Simulation summary

r2SCAN ΔSCF on r2SCAN+rVV10 geometries run on Ni(111) (clean surface), surface Ni atom (bonded to H and 9 Ni; level with the adsorbate-free surface's top heavy atom; one of 2 alike) beside the adsorbed product of the step NH3 → NH2* + H* (NH3 dissociates at a bond to H), adsorbate coverage of 1.20 per nm² (remark: the product may have lower forms; about the mean of a spin-split line) finished: Ni 2p3/2 CLS relative to the substrate component = -0.23 eV, initial-state contribution to the Ni 2p3/2 core-level shift relative to the substrate peak = -0.42 eV, final-state (screening) contribution to the Ni 2p3/2 binding energy shift from the substrate line = 0.19 eV
r2SCAN ΔSCF on r2SCAN+rVV10 geometries run on bare W(110), Ni atom (in C3NiO3; bonded to 3 C, and to 3 W of the surface) of the adsorbed product of the step Ni(CO)4 → Ni(CO)3* + CO*, coverage 0.88 per nm² (remark: not checked against measurements; the product may have lower forms; less sure for a transition metal in a compound) finished: work-function-corrected Ni 2p3/2 binding energy shift vs. Ni with 4 bonded C neighbours in Ni(CO)4 vapour (Φ of the adsorbate-free surface added) = -3.43 eV, Ni 2p3/2 binding-energy shift excluding final-state relaxation, with the pre-adsorption surface work function added (reference: Ni bonded to 4 C in gas-phase Ni(CO)4) = -0.83 eV, final-state (FS) term of the Ni 2p3/2 CLS (ref. Ni bound to 4 C in Ni(CO)4 gas, adsorbate-free surface WF added) = -2.60 eV
r2SCAN ΔSCF on r2SCAN+rVV10 geometries run on Si(100)-(2×1), with one OH and one H on each dimer, and every OH on the same side of the row, Ni atom (in C10H10Ni; bonded to 8 C) of reacted NiCp2 (inserted into a surface Si-Si bond), coverage 0.85 per nm² (remark: not checked against measurements; the surface is metastable, as it has a lower form; other products may be lower; less sure for a transition metal in a compound) finished: Ni 2p3/2 chemical shift referenced to the nickel atom bonded to 4 C in the free Ni(CO)4 molecule = -3.66 eV, initial-state contribution to the Ni 2p3/2 core-level shift relative to Ni bonded to 4 C in gas-phase Ni(CO)4 = -2.30 eV, Ni 2p3/2 BE shift due to final-state effects, referenced to Ni with 4 bonded C neighbors in Ni(CO)4 vapor = -1.36 eV
RPBE ΔSCF on r2SCAN+rVV10 geometries run on bare NiSi(010), in the setting Pnma, whose b is the shortest axis, surface Ni atom (bonded to 4 Si, and to C of the adsorbate; 0.3 Å above the adsorbate-free surface's top heavy atom; one of 2 alike) beside intact adsorbed dicobalt hexacarbonyl tert-butylacetylene, coverage 0.44 per nm² (remark: its lab check passed, but had no case like this; the thin slab distorts; the surface is metastable, as it has a lower form; partly dissociated, with a bond stretched by over 18%; a bond of the surface opens) finished: Ni 2p3/2 CLS relative to the substrate component = -0.45 eV
PBEsol ΔSCF on r2SCAN+rVV10 geometries run on β-Si3N4(0001) (6.0 NH2/nm², 6.0 NH/nm²), Ni atom (in C3NiO3; bonded to 3 C, and to N of the surface) of the adsorbed product of the step Ni(CO)4 → Ni(CO)3* + CO, adsorbate coverage of 0.67 per nm² (remark: not checked against measurements; the product may have lower forms; less sure for a transition metal in a compound) finished: Ni 2p3/2 chemical shift referenced to the nickel atom bonded to 4 C in the free Ni(CO)4 molecule = -3.09 eV